DFT results

The (12-1) face of Pm2Zr2O7 in P21, no. 4 was studied in r2SCAN meta-GGA, where its γ_surf equals 0.96 J/m2. The (130) face of CuMgAsO4 in Cmcm, no. 63 was studied in r2SCAN meta-GGA, where its γ_surf equals 0.78 J/m2. Pa2N3Te in P4/nmm, no. 129 was studied in r2SCAN meta-GGA, where its calculated band gap equals 0.00 eV. AuGa15As15I in Cm was studied in r2SCANh, where its calculated band gap equals 0.62 eV. Within r2SCAN meta-GGA, Pd8CuAg5Hg2 in P4/mmm, no. 123 is found to have a bulk modulus B of 139 GPa. Within r2SCAN meta-GGA, Ti7Ga2Sn2B8 in Pmn21, no. 31 is found to have a bulk modulus B of 168 GPa. Within r2SCAN meta-GGA, Tl3Hf4Zr2N4 in P63/mmc, no. 194 is found to have a density of 12.30 g/cm^3, a decomposition energy ΔE_d (compound minus competing phases) of 124 meV per atom, a cohesive energy of 5.92 eV/atom and a DOS at the Fermi level of 0.60 per eV per atom. The (001) face of Hf5ZrZn6 in Cmmm, no. 65 was studied in RPBE, where its RPBE ΔE_ads(*Cl) equals -2.71 eV, its OH adsorption energy using the revised PBE functional of Hammer, Hansen and Nørskov equals -2.22 eV and its relative adsorption energy E_ad(Cl) − E_ad(OH) at the RPBE level equals -0.49 eV. Within r2SCAN meta-GGA, BeGa2Si2O8 in I41/acd, no. 142 is found to have a r2SCAN high-frequency relative permittivity of 3.27. Within r2SCAN meta-GGA, RhSn11Ge3SbO32 in Fmm2, no. 42 is found to have a net magnetic moment μ of 0.00 μB per atom. Within the study of adsorption in HSE06+D4 (starting from r2SCAN's structures), the (0001) face of ilmenite NaBiO3 (slab: large) is found to have an OH adsorption energy (HSE06+D4) of 2.38 eV. Within r2SCAN meta-GGA, TaPt4 in I4/m, no. 87 is found to have an area-averaged γ of the equilibrium crystal shape (ECS) of 1.93 J/m2, a flatness of the Wulff construction of 1, an elongation of the equilibrium crystal shape of 1.02, a sphericity of the equilibrium crystal shape of 0.93 and a nanoparticle formation energy (size 5 nm) of -0.352 eV/atom. Sr2Pd2Pt in Immm, no. 71 was studied in r2SCAN meta-GGA, where its bulk modulus B equals 75 GPa. Li2Cr2O7 in P-1 was studied in r2SCAN+rVV10, where its shear modulus equals 24 GPa and its tensile modulus equals 61 GPa. Within r2SCAN meta-GGA, Sr10La2Cu3O6N6 in Immm, no. 71 is found to have a calculated band gap of 0.00 eV. Within r2SCAN+rVV10, Bi11Te10Se4Cl6 in R-3m, no. 166 is found to have a bulk modulus B of 25 GPa.